a-SiO₂ with an OH site density of 4.1 sites/nm², reaction O-H* + Hf(OtBu)4 → O-Hf(OtBu)3* + tBuOH (Hf(OtBu)4 = tetrakis(tert-butoxo)hafnium) at a full inhibitor layer of acetic acid (bound by AcOH + OH* → C2H3O2* + H2O; 3.4 per nm²), 10 Pa gas pressure, 1.45 nm² cell; transition-state theory on ωB97M-V//r²SCAN+rVV10 (remark: not checked against measurements; an unconfirmed saddle; one patch of a glass that a learned potential made; the slab has a lower form; with estimated vibrations); Arrhenius activation energy of the reaction from the adsorbed state (250 °C) 0.71 eV; log10 of the rate constant of the reaction from the adsorbed state in s⁻¹ (250 °C) 6.2; log10 of the reverse rate constant in s⁻¹ (250 °C) 11.6; log10 of the reaction probability per collision (250 °C) -4.1